Calculated properties

[PBEsol (partly with r2SCAN force constants) + T-matrix] corundum-type gallia, interstitial Ni (Niᵢ), charge state +2, 2 unpaired electrons (remark: not checked against measurements; the defect's scattering is probably a little low; a charged defect's resonance can depend on the cell's size; leaves out scattering by the defect's spin or reorientation): lowest resonant phonon-scattering frequency (sharp or broad, from the scattering phase shifts) = 3.8 THz
[r2SCAN + T-matrix] BN (space group F-43m), P on B's site, charge +1, 1 unpaired electron (remark: not checked against measurements; the defect's scattering is probably a little low; a charged defect's resonance can depend on the cell's size; leaves out scattering by the defect's spin or reorientation): lowest resonant phonon-scattering frequency (sharp or broad, from the scattering phase shifts) = 13 THz
[r2SCAN + T-matrix] ZnInGaO4 (space group R3m), Co on In's site, ordered model, neutral (remark: not checked against measurements; the real, disordered material conducts heat much less well): lowest resonant phonon-scattering frequency (sharp or broad, from the scattering phase shifts) = 4.1 THz